Task: estimate the GGA-PBEsol result for ilmenite-type silver bismuthate (biaxially strained by -0.8% in the (0001) plane).
Answer: strain normal to the (0001) plane 1.399 %

Q: What does r2SCAN meta-GGA give for LiBiTi<sub>2</sub>O<sub>6</sub> (R3) (biaxially strained by -2% in the (0001) plane)?
A: The strain normal to the (0001) plane is 1.113 %.